compound & space group & theory & result \\
\hline
KSr$_{3}$SiCl$_{3}$ & Pm-3m, cubic & r2SCAN+rVV10 with independent particles and r2SCAN+rVV10's gap & electronic contribution to the relative permittivity at the independent-particle level 11.68; spread in the absorption edge across light polarizations 0.00 eV \\
tetragonal NdNi2As2 & P4/nmm, no. 129 & a learned potential, quasi-harmonic to first order, on a structure that the potential relaxed and DFT didn't & mean linear thermal expansivity at 300 K calculated with a machine-learned force field (MLFF) 12.7 10⁻⁶/K; mean linear thermal expansion coefficient from 300 to 1000 K predicted by a machine-learning potential 13.3 10⁻⁶/K; Grüneisen parameter γ at 300 K (MLIP) 2.04; MLIP-predicted isochoric thermal pressure coefficient at 300 K 4.89 MPa/K; α$_{a}$(300 K) from a machine-learned interatomic potential 17.0 10⁻⁶/K; MLIP-predicted axial thermal expansion coefficient α$_{b}$ at 300 K 17.0 10⁻⁶/K \\
Tl2CO3 & C2/m & HSE06, of the electrons alone, at long wavelengths & optical anisotropy Δn 0.155; refractive index 1.850 \\
Lu4SnCN2 & P3m1 & PBE & formation energy -1.10 eV atom⁻¹ \\
CsNa2P & Fm-3m & r2SCAN+rVV10 & net spin moment 0.00 μB/atom \\
LiMoSi & P4/nmm & PBEsol & average volume per atom 15.9 Å³ per atom \\
RhSCl & F-43m, cubic & r²SCAN & net spin moment 0.00 μB/atom \\
antifluorite Be$_{2}$B & - & anisotropic Eliashberg theory in PBEsol & anisotropic Eliashberg T$_{c}$ 6.3 K \\
RbYI3 & P63/mmc & r2SCAN+rVV10 & density ρ 4.42 g/cc; E$_{compound}$ − E$_{competing}$ phases 64 meV per atom; cohesive energy 3.43 eV atom⁻¹; density of states at the Fermi level 0.35 per eV per atom \\
Cs$_{2}$ZrAs$_{2}$O$_{6}$ & P-3m1, trigonal & HSE06 & theoretical minimum direct band gap 4.55 eV \\
SrGeH & Cmcm, orthorhombic & anisotropic Eliashberg theory in PBEsol & anisotropic Eliashberg T$_{c}$ 0.9 K \\
tetragonal BiOBr & P4/nmm, tetragonal & r2SCAN+rVV10, averaged at 300 K & direction-averaged hole mass 1.18 m₀ \\